formula & system & theory & remark & atoms-in-molecules (AIM) charge on Mo in the ground state [e] & Bader charge on Mo in the core-hole state, including the charge of the hole [e] & initial-state Mo 3d5/2 CLS range over like atoms (max − min) [eV] \\
\hline
half-monolayer (2×1) phase of O in triply coordinated sites on Mo(110) & surface Mo atom (bonded to O and 10 Mo, and to O of the adsorbate; 1.1 Å below the adsorbate-free surface's top heavy atom; one of 2 alike) beside intact adsorbed hexafluoroacetylacetone (enol), surface concentration Γ = 0.89 nm⁻² & r²SCAN on r²SCAN+rVV10 geometries & at best metastable, as a reacted form is lower & 0.53 & 0.10 & 0.08 \\